Simulation summary

| Crystal | Space group | Method | Result |
|---|---|---|---|
| SrZnBiH | P3m1 | HSE06 | theoretical Eg (direct) 1.11 eV; theoretical energy gap including spin-orbit interaction 0.50 eV; theoretical minimum direct band gap with spin-orbit coupling 0.50 eV |
| Na3H2I | Immm | r2SCAN | theoretical Eg (direct) 4.51 eV; theoretical energy gap including spin-orbit interaction 4.15 eV |
| MgSe2 | P6_3/mmc | HSE06 | theoretical Eg (direct) 0.84 eV; theoretical energy gap including spin-orbit interaction 0.70 eV; theoretical minimum direct band gap with spin-orbit coupling 0.70 eV |
| Cu8O8(NO3) | Fmm2 | HSE06 | theoretical Eg (direct) 1.19 eV |
| MnZr2TaO8 | C2/m | HSE06 | theoretical Eg (direct) 2.97 eV; theoretical energy gap including spin-orbit interaction 2.69 eV |
| La2CoF8 | C2/m | HSE06 | theoretical Eg (direct) 5.08 eV |
| C21H21ClO3Sn | R3 | HSE06 | theoretical Eg (direct) 4.39 eV; theoretical energy gap including spin-orbit interaction 4.35 eV; theoretical minimum direct band gap with spin-orbit coupling 4.39 eV |
| C10H7ClN2O2 | P2_1 | HSE06 | theoretical Eg (direct) 2.22 eV; theoretical energy gap including spin-orbit interaction 1.95 eV |